Computed values

crystal, system, method, remark, integrated s spin density within the atom's PAW sphere [electrons], p spin population ρp inside the atom's PAW sphere [electrons], nd↑ − nd↓ in the atom's PAW sphere [electrons]
amorphous InGaZnO4 (cooled at 270 K/ps), "In atom (neighbours O at 2.13, 2.14, 2.15, 2.17, 2.23 and 2.51 Å; nearest metal Zn at 2.99 Å; 3.74 Å from the defect) at an O vacancy (charge +1; the missing O was bonded to 2 In, 1 Ga and 1 Zn; nearest metals Ga at 1.9 Å, Zn at 2.0 Å, In at 2.2 Å, In at 2.3 Å and Ga at 3.7 Å)", LAK on r2SCAN geometries, a learned potential made the glass; it may ionize in a larger cell; this form is never the stable one in HSE06, 0.006, 0.001, 0.000